Li4PCl [R-3m], +2% biaxial strain in the (0001) plane, other dimensions held / GW (G0W0 from PBE) / calculated smallest direct gap 1.905 eV
Ga5P2AsSb2 [Cm, #8] / HSE06@PBE / calculated band gap 1.1 eV
In4AlP4As [Imm2, #44] / PBEsol / volume 25 Å³/atom
Sn3SiO8 [R-3] / rigid-ion Morse (force field) / elastic constant C44 100.6 GPa / Poisson's ratio (Hill average) 0.304 / longitudinal speed of sound in a polycrystal 7.593 km/s / transverse speed of sound in a polycrystal 4.026 km/s / elastic Debye temperature 616.1 K